r2SCAN predicts that a Ga atom (bonded to 4 O; 3.87 Å from the defect) at an O vacancy holding one H (charge -1; as H on metal; the missing O was bonded to 3 Ga; nearest metals Ga at 1.4 Å, In at 2.1 Å, Zn at 2.4 Å, Ga at 3.3 Å and Ga at 3.4 Å) in a-In–Ga–Zn–O with cation ratio In:Ga:Zn = 1:3:2 (remark: not checked against measurements; a learned potential made the glass; metals trap two of the electrons, and in HSE06 such forms are almost never as stable as charge +1; without the cell's charged background, about 0.2 eV higher per unit of positive charge; with the core hole its sign may differ) has a Ga 1s binding energy shift without final-state effects, relative to the Ga average in the defect-free film of -0.11 eV and an initial-state Ga 1s core-level binding energy shift relative to the same atom in the defect-free structure of -0.20 eV. r2SCAN predicts that a Ga atom (bonded to 4 O; 2.65 Å from the defect) at interstitial H (charge -1; as a hydroxyl; nearest metals Ga at 2.5 Å, Ga at 2.5 Å, Ga at 2.6 Å, Ga at 2.7 Å and Ga at 2.7 Å) in amorphous form of Ga2O3 (remark: not checked against measurements; a learned potential made the glass; metals trap two of the electrons, and in HSE06 such forms are almost never as stable as charge +1; includes a lasting rearrangement of the glass; without the cell's charged background, about 0.2 eV higher per unit of positive charge; with the core hole its sign may differ) has a Ga 1s binding energy shift without final-state effects, relative to the Ga average in the defect-free film of -0.11 eV and an initial-state Ga 1s core-level binding energy shift relative to the same atom in the defect-free structure of -0.22 eV. r2SCAN predicts that a Ga atom (bonded to 6 O; to 4 O without the defect; 2.44 Å from the defect) at interstitial H (charge -1; as a hydroxyl; nearest metals Ga at 2.4 Å, Ga at 2.4 Å, Ga at 2.5 Å, In at 2.7 Å and In at 2.9 Å) in a-In–Ga–Zn–O with cation ratio In:Ga:Zn = 1:4:1 (remark: not checked against measurements; a learned potential made the glass; metals trap two of the electrons, and in HSE06 such forms are almost never as stable as charge +1; includes a lasting rearrangement of the glass; without the cell's charged background, about 0.2 eV higher per unit of positive charge; with the core hole its sign may differ) has a Ga 1s binding energy shift without final-state effects, relative to the Ga average in the defect-free film of -0.11 eV and an initial-state Ga 1s core-level binding energy shift relative to the same atom in the defect-free structure of -0.32 eV. r2SCAN gives a Ga atom (bonded to 5 O; to 4 O without the defect; 2.66 Å from the defect) at interstitial H (charge -1; as a hydroxyl; nearest metals Zn at 2.3 Å, Zn at 2.4 Å, Ga at 2.7 Å, Zn at 2.7 Å and Ga at 2.7 Å) in a-In–Ga–Zn–O with cation ratio In:Ga:Zn = 2:2:1 (remark: not checked against measurements; a learned potential made the glass; the structure isn't a minimum in HSE06; metals trap two of the electrons, and in HSE06 such forms are almost never as stable as charge +1; without the cell's charged background, about 0.2 eV higher per unit of positive charge; with the core hole its sign may differ) a Ga 1s binding energy shift without final-state effects, relative to the Ga average in the defect-free film of -0.21 eV and an initial-state Ga 1s core-level binding energy shift relative to the same atom in the defect-free structure of -0.29 eV. r2SCAN predicts that a Ga atom (bonded to 4 O; 3.94 Å from the defect) at an O vacancy holding one H (charge +1; as H on metal; the missing O was bonded to 1 In, 1 Ga and 2 Zn; nearest metals Ga at 1.9 Å, In at 2.3 Å, Zn at 2.6 Å, Zn at 3.1 Å and In at 3.6 Å) in amorphous form of InGaZnO4 (remark: not checked against measurements; a learned potential made the glass; includes a lasting rearrangement of the glass; without the cell's charged background, about 0.2 eV higher per unit of positive charge; with the core hole its sign may differ) has a Ga 1s binding energy shift without final-state effects, relative to the Ga average in the defect-free film of -0.09 eV and an initial-state Ga 1s core-level binding energy shift relative to the same atom in the defect-free structure of -0.14 eV. r2SCAN predicts that a Ga atom (bonded to 4 O; to 5 O without the defect; 3.65 Å from the defect) at an O vacancy holding one H (charge +1; as H on metal; the missing O was bonded to 3 Ga; nearest metals Ga at 1.8 Å, Ga at 2.0 Å, Ga at 2.0 Å, Zn at 3.2 Å and Ga at 3.4 Å) in amorphous Ga-Zn oxide (Ga:Zn = 5:1) (remark: not checked against measurements; a learned potential made the glass; includes a lasting rearrangement of the glass; without the cell's charged background, about 0.2 eV higher per unit of positive charge; with the core hole its sign may differ) has a Ga 1s binding energy shift without final-state effects, relative to the Ga average in the defect-free film of 0.23 eV and an initial-state Ga 1s core-level binding energy shift relative to the same atom in the defect-free structure of 0.64 eV. r2SCAN predicts that a Ga atom (bonded to 4 O; 3.38 Å from the defect) at interstitial H (charge +1; as a hydroxyl; nearest metals Zn at 2.4 Å, Zn at 2.5 Å, Zn at 2.7 Å, Ga at 3.1 Å and Ga at 3.1 Å) in a-In–Ga–Zn–O with cation ratio In:Ga:Zn = 1:2:1 (remark: not checked against measurements; a learned potential made the glass; without the cell's charged background, about 0.2 eV higher per unit of positive charge; with the core hole its sign may differ) has a Ga 1s binding energy shift without final-state effects, relative to the Ga average in the defect-free film of 0.23 eV and an initial-state Ga 1s core-level binding energy shift relative to the same atom in the defect-free structure of 0.06 eV. r2SCAN predicts that a Ga atom (bonded to 4 O; 3.67 Å from the defect) at an O vacancy (charge +2; the missing O was bonded to 1 Ga and 2 Zn; nearest metals Ga at 1.8 Å, Zn at 2.6 Å, Zn at 3.0 Å, Zn at 3.3 Å and Zn at 3.5 Å) in a-In–Ga–Zn–O with cation ratio In:Ga:Zn = 1:3:6 (remark: not checked against measurements; a learned potential made the glass; includes a lasting rearrangement of the glass; without the cell's charged background, about 0.2 eV higher per unit of positive charge; with the core hole its sign may differ) has a Ga 1s binding energy shift without final-state effects, relative to the Ga average in the defect-free film of 0.31 eV and an initial-state Ga 1s core-level binding energy shift relative to the same atom in the defect-free structure of 0.08 eV.